Simulation summary

- LiGaS2 [R-3m]: GGA-PBE formation energy from the elements -0.90 eV atom⁻¹
- Ca3Ti2SnO9 [Cm]: GGA-PBE volume 13.3 Å³/atom
- HfZrSi2O8 [Pm], on the lattice of HfZrTi2O8: GGA-PBE hole conductivity effective mass (directional harmonic mean) 2.226 m_0
- Ni4SiGe3 [Cm], -2.4% uniaxial strain along [100]: r²SCAN density of states N(E) averaged over approximately E_F ± 0.2 eV 0.355 states/eV per atom